* K2Zn(SeO3)2 in R-3m: r²SCAN enthalpy of formation -1.44 eV/atom